Calculations on a single Sb atom adsorbed on a suspended 2H-MoTe2 monolayer with HSE06 (remark: such values missed their lab check) yield a charge-state transition level (+/0) referenced to the VBM of 0.39 eV, a charge-state transition level (+/0) under the CBM of 1.18 eV and an ε(+1/0) vs. vacuum of -4.82 eV.
With r²SCAN, we obtain for substitutional tellurium on the oxygen site (Te_O) in m-zirconia (3-fold Zr-coordinated O site, mean distance 2.09 Å, total magnetic moment 0 μB for q = 0 and 1 μB for q = -1) (remark: this method missed its lab check) a charge-state transition level (0/-) referenced to the VBM of 4.08 eV and a charge-state transition level (0/-) under the CBM of 0.07 eV.
With G₀W₀@r²SCAN + r²SCAN relaxation energies, we obtain for a substitutional zinc dopant (Zn_C) in diamond (carbon) (remark: an unsure finite-size correction; the host's gap may be too narrow; not converged with the cell's size; not checked against measurements) a charge-state transition level (-/2-) referenced to the VBM of 3.31 eV.
With G₀W₀@r²SCAN + r²SCAN+rVV10 relaxation energies, we obtain for interstitial boron (B_i) in molybdenite (molybdenum disulfide) (P63/mmc) (remark: a lower state may be missing; a charge may not be stable; not converged with the cell's size; not checked against measurements) a charge-state transition level (3+/2+) referenced to the VBM of -0.06 eV and a charge-state transition level (2+/+) referenced to the VBM of -0.08 eV.
Calculations on a vacancy of Hf beside a vacancy of S in free-standing monolayer 1T-HfS2 with r²SCAN+rVV10 (remark: such values missed their lab check) yield a charge-state transition level (2+/0) referenced to the VBM of 0.18 eV, a charge-state transition level (2+/0) under the CBM of 1.44 eV, an ε(+2/0) vs. vacuum of -6.53 eV, a charge-state transition level (0/2-) referenced to the VBM of 1.23 eV, a charge-state transition level (0/2-) under the CBM of 0.39 eV and an ε(0/-2) vs. vacuum of -5.48 eV.
Calculations on substitutional germanium on the zirconium site (Ge_Zr) in orthorhombic ordered Hf0.5Zr0.5O2 (Cmmm) with DD-RSH-CAM yield a charge-state transition level (+/0) referenced to the VBM of 1.54 eV, a charge-state transition level (+/0) under the CBM of 4.91 eV, a charge-state transition level (0/2-) referenced to the VBM of 4.82 eV and a charge-state transition level (0/2-) under the CBM of 1.63 eV.
Calculations on substitutional tantalum on the gallium site (Ta_Ga) in zinc blende gallium arsenide with r²SCAN with HSE06 band edges (remark: spin-orbit coupling matters here, and is left out; less sure for a partly filled d or f shell; a charge may not be stable) yield a charge-state transition level (2+/+) referenced to the VBM of 0.18 eV and a charge-state transition level (2+/+) under the CBM of 1.18 eV.
With DD-RSH-CAM, we obtain for substitutional molybdenum on the germanium site (Mo_Ge) in α-quartz germanium dioxide (remark: less sure for a partly filled d or f shell; the host's gap may be too wide) a charge-state transition level (2+/+) referenced to the VBM of 3.93 eV, a charge-state transition level (2+/+) under the CBM of 4.74 eV, a charge-state transition level (+/0) referenced to the VBM of 5.18 eV and a charge-state transition level (+/0) under the CBM of 3.49 eV.
Calculations on substitutional cadmium on the hafnium site (Cd_Hf) in baddeleyite-type hafnium oxide (total magnetization (μB): 2 for q = +2, 1 for q = +1) with r²SCAN (remark: the same atoms are lower as another defect; one charge would lose its carrier to a band; depends on the cell's size; the host itself traps this carrier about as well; this method missed its lab check) yield a charge-state transition level (2+/+) referenced to the VBM of -0.21 eV and a charge-state transition level (2+/+) under the CBM of 4.79 eV.
With r²SCAN, we obtain for a substitutional manganese dopant (Mn_Si) in silicon-I (ground-state configuration in each charge state) a charge-state transition level (+/0) referenced to the VBM of 0.16 eV, a pressure coefficient of the energy separation from the VBM up to the (+1/0) level of 0 meV/GPa and a d(EC − ET)/dp, +1/0 level of -17 meV/GPa. In the lab, Si (Fd-3m) shows a defect level above the valence band of 0.34 eV (for Mn, donor, substitutional Mn).
With dielectric-dependent range-separated hybrid r²SCAN, we obtain for an adatom of Te on free-standing monolayer GaTe (remark: such values missed their lab check) a charge-state transition level (+/0) referenced to the VBM of 0.39 eV, a charge-state transition level (+/0) under the CBM of 2.44 eV, an ε(+1/0) vs. vacuum of -5.70 eV, a charge-state transition level (0/-) referenced to the VBM of 2.66 eV, a charge-state transition level (0/-) under the CBM of 0.18 eV and an ε(0/-1) vs. vacuum of -3.43 eV.
With r²SCAN+rVV10 with HSE06 band edges, we obtain for interstitial oxygen (O_i) in wurtzite cadmium sulfide (P63mc) (remark: a lower state may be missing) a charge-state transition level (+/0) referenced to the VBM of 0.56 eV and a charge-state transition level (+/0) under the CBM of 1.66 eV.
With r²SCAN, we obtain for a vacancy of Al in θ-Al2O3 (C2/m) (in its lowest form at each charge) (remark: a doubtful state; not checked against measurements) a charge-state transition level (2-/3-) referenced to the VBM of 1.69 eV, a pressure coefficient of the energy separation from the VBM up to the (-2/-3) level of 7 meV/GPa and a d(EC − ET)/dp, -2/-3 level of 38 meV/GPa.
Calculations on interstitial titanium (Ti_i) in α-aluminum fluoride with HSE06 (remark: a lower state may be missing; the guest may have taken a host atom's site; less sure for a partly filled d or f shell; the carriers may be the host's own; a charge may not be stable; the host's gap may be too narrow; this method missed its lab check) yield a charge-state transition level (4+/3+) referenced to the VBM of 1.81 eV and a charge-state transition level (4+/3+) under the CBM of 8.73 eV.
Calculations on substitutional aluminum on the silicon site (Al_Si) in quartz (silica) (P3221) (total magnetization (μB): 1 for q = 0, 0 for q = -1) with DD-r²SCAN yield a charge-state transition level (0/-) referenced to the VBM of 3.06 eV and a charge-state transition level (0/-) under the CBM of 7.52 eV.
Calculations on substitutional tantalum on the hafnium site (Ta_Hf) in hafnon (hafnium silicate) with G₀W₀@r²SCAN + r²SCAN relaxation energies (remark: spin-orbit coupling matters here, and is left out; less sure for a partly filled d or f shell; the host's gap may be too narrow; not converged with the cell's size; not checked against measurements) yield a charge-state transition level (+/0) referenced to the VBM of 5.09 eV.